When Nb2W2As3P5 in Cm is calculated with PET-OMat-S (machine-learned potential), the cell volume per atom is 16.5 Å3/atom.
When Ge2SbInS5 in P3m1 is calculated with rVV10, the arithmetic mean of the Voigt and Reuss shear moduli is 19.17 GPa, the Young's modulus E in the Hill approximation is 49.98 GPa, the elastic tensor component C11 is 86.29 GPa, the elastic tensor component C12 is 45.15 GPa, the elastic tensor component C13 is 26.82 GPa and the elastic tensor component C33 is 44.07 GPa.